* gaseous Zn(SiH3)⁺, singlet, cation of: (silyl)zinc: ωB97X-D3(BJ) vibrational zero-point energy 0.673 eV, harmonic frequency of the softest vibrational mode 268 cm⁻¹, harmonic wavenumber of the highest-frequency mode 2338 cm⁻¹
* gaseous GeCl2(NH2)2, name: diaminodichlorogermane: ωB97X-D3(BJ) vibrational zero-point energy 1.512 eV